When cubic Ca<sub>6</sub>NOSb<sub>2</sub> (space group Fm-3m, no. 225) is calculated with r²SCAN, the ε<sub>2</sub> at 3 eV excluding the intraband (Drude) term is 5.8 and the ε<sub>2</sub> at 5 eV excluding the intraband (Drude) term is 7.9.

When tetragonal Rh<sub>2</sub>TiZn (space group P4/mmm, no. 123) is calculated with r²SCAN, the shortest Rh–Zn distance is 2.62 angstrom and the shortest Ti–Rh distance is 2.62 angstrom.

We ran r²SCAN on monoclinic K<sub>2</sub>Re<sub>3</sub>Se<sub>6</sub> (space group C2/c, no. 15) and found that its cell volume per atom is 24.8 Å³/atom.

When rhombohedral AuMg<sub>4</sub>PdPt<sub>2</sub> (space group R-3m, no. 166) is calculated with r²SCAN, the ε<sub>2</sub> at 3 eV excluding the intraband (Drude) term is 6.3 and the ε<sub>2</sub> at 5 eV excluding the intraband (Drude) term is 3.4.

When trigonal AgF<sub>6</sub>ScZn (space group P-31c, no. 163) is calculated with r²SCAN, the electron mass m* in the basal (ab) plane is 0.58 m0 and the electron effective mass along [001] is 0.61 m0.

We ran r2SCAN+U on monoclinic Li<sub>2</sub>O<sub>12</sub>P<sub>3</sub>V<sub>2</sub> (space group P2<sub>1</sub>/c, no. 14) and found that its J<sub>s</sub> is 0.16 T.

We ran r²SCAN on Cd2Zn2SF6 (space group Fd-3m) and found that its hull distance is 47 meV atom⁻¹, its energy of cohesion is 3.41 eV per atom and its ρ is 5.38 g/cm³.

When NbWFe4 (space group F-43m) is calculated with r²SCAN, the Fe–Fe nearest-neighbor distance is 2.41 angstrom, the shortest Nb–Fe distance is 2.83 angstrom and the shortest W–Fe distance is 2.83 angstrom.